r2SCAN run on Fe2Pd8Au, (001) film, about 12 Å thick (on the ordered crystal's own axes), with Ni for the outermost Pd finished: total magnetic moment per atom = 0.92 μB per atom
HISS run on InAl2P2As in I-4m2, No. 119, (100)-oriented surface, 8.0 Å thick finished: calculated min. direct gap = 2.698 eV
PBEsol run on Pd5SnSi in P4/mmm, No. 123, neutral Si monovacancy, supercell size: 28 atoms, reference: pure elements finished: formation energy E_f = 4.25 eV
MACE-MPA-0 (machine-learned potential) run on MnCo3B2 in Fmm2, No. 42 finished: incompressibility = 191 GPa
PBEsol+U run on DyAgCu4 in F-43m (remark: doubtful: the cells may be in different spin or electronic states, so their differences needn't come from the stated change) finished: density of states N(E) averaged over approximately EF ± 0.4 eV = 0.992 states/eV per atom, spin polarization ratio near the Fermi energy = -51.97 %, largest single-site spin moment (m_max) = 4.436 μB
PBEsol run on Co3GaC in Pm-3m, No. 221, B replacing C, on 1 of 7 sublattice sites finished: density of states N(E) averaged over approximately EF ± 0.4 eV = 0.771 states/eV per atom
HSE06 run on IrNi3Si2 in Pmc21, No. 26, Cu replacing Ni (next to 8 Ni and 5 Si), on 1 of 12 sublattice sites finished: density of states N(E) averaged over approximately EF ± 0.4 eV = 0.172 states/eV per atom
r2SCAN run on TiVAs in P4/nmm, No. 129, (100)-oriented surface, 10.6 Å thick finished: surface energy σ = 2.08 J/m2